Computed values

Within RPBE//r2SCAN+rVV10, the reaction CF3C2H4SH → C3H4F3S* + H* (by C-H scission, with the H going to the surface's N) on TiN(100) (clean surface) (surface cell area 1.16 nm²) (remark: r2SCAN+rVV10 missed its lab check on barriers) is found to have a transition-state energy relative to the adsorbed state of 1.23 eV and a saddle-point energy relative to the isolated reactants of 1.49 eV.
Within r2SCAN, an O atom (bonded to 2 In and 1 Zn; 3.04 Å from the defect) at an O vacancy (charge +2; the missing O was bonded to 3 In and 1 Zn; nearest metals In at 2.2 Å, In at 2.4 Å, In at 2.8 Å, In at 3.3 Å and Zn at 3.5 Å) in InGaZnO4 (amorphous, low density, 5.53 g/cm³) (remark: such values missed their lab check; a learned potential made the glass; includes a lasting rearrangement of the glass) is found to have a ¹⁷O NMR quadrupolar coupling parameter C_Q of 4.59 MHz and an electric field gradient asymmetry parameter of 0.55.
Within scalar-relativistic PBE0, the iridium–gold neutral-atom pair in isolation (head-on approach along the lowest potential curve found, at the stated c.m. energy) (remark: not checked against measurements; lacks spin-orbit coupling, which matters here) is found to have a minimum interatomic separation R_min in a collision at 1 eV of 1.997 Å, a minimum interatomic separation R_min in a collision at 3 eV of 1.907 Å, a minimum interatomic separation R_min in a collision at 10 eV of 1.732 Å, a minimum interatomic separation R_min in a collision at 30 eV of 1.519 Å and a minimum interatomic separation R_min in a collision at 100 eV of 1.259 Å.
Within PBEsol ΔSCF on r2SCAN+rVV10 geometries, an N atom (in C3H9HfNO; bonded to 2 C and Hf) of the adsorbed product of the step (O)2Hf(NEtMe)2* + H2O → (O)2Hf(NEtMe)(OH)* + HNEtMe (earlier: Hf(NEtMe)4 binds at O-H and loses NEtMe as HNEtMe, then the grafted group loses NEtMe as HNEtMe to another O-H) on amorphous SiO2 with 4.1 OH groups/nm² (surface coverage 0.69 nm⁻²) (remark: not checked against measurements; one small patch, and a learned potential made the glass; the surface is metastable, as it has a lower form; the product may have lower forms) is found to have a N 1s binding energy shift vs. N bound to 2 C and Hf in gaseous TEMAH of 0.58 eV.
Within one-shot HSE06 on r2SCAN+rVV10 orbitals and geometries, an M-phase (P21/c) Hf0.5Zr0.5O2 (111) film with 5 layers of metal ions and vacuum on both sides (Hf planes alternating with Zr planes, H2O coverage: 6 per 49 Å² cell on each face) (remark: not checked against measurements; some molecules are loosely bound and turn easily; sensitive to the arrangement of H; the k-mesh can miss a band edge) is found to have an ionisation potential referenced to the higher of the two faces' vacuum levels of 6.89 eV, an IP (surface with the lower vacuum level) of 6.85 eV, a χ (face with higher E_vac) of 1.27 eV, an electron affinity of the surface with the lower vacuum level of 1.23 eV and a theoretical band gap (counting any surface states) of 5.62 eV.
Within RPBE ΔSCF on r2SCAN+rVV10 geometries, a Pt atom (in C9H15Pt; bonded to 8 C) of the adsorbed product of the step Pt(MeCp)Me3 → C9H15Pt* + H* (Pt(MeCp)Me3 dissociates at a C-H bond of the ring's methyl) on (2×2)-O/Ru(0001) (0.25 ML, hcp hollow) (surface coverage 0.99 nm⁻²) (remark: not checked against measurements; the product may have lower forms; less sure for a transition metal in a compound) is found to have a core-level Pt 4f7/2 binding-energy shift (relative to Pt bonded to 8 C in gaseous Pt(MeCp)Me3, after adding the adsorbate-free surface's work function) of -0.50 eV.
Within ωB97X-D3(BJ), gaseous Ru(dmbd)(CO)3 (name: tricarbonyl(2,3-dimethylbutadiene)ruthenium) is found to have a Hirshfeld charge on Ru of 0.29 e, a Hirshfeld charge on the 2,3-dimethylbutadiene ligand of -0.13 e and a Hirshfeld fragment charge of each CO ligand of -0.05 e.
Within PBE0-D3(BJ)//ωB97X-D3(BJ), the gas-phase ion-pair dissociation e⁻ + ScCl2Br → ScClBr⁺ + Cl⁻ + e⁻ (remark: not checked against measurements) is found to have a thermochemical reaction threshold ΔE(0 K) of 8.64 eV.